Calculated properties

formula, space group, system, method, γ_surf [J m-2]
Li6SrLa4V8O24, P2, (101) surface, r2SCAN meta-GGA, 1.23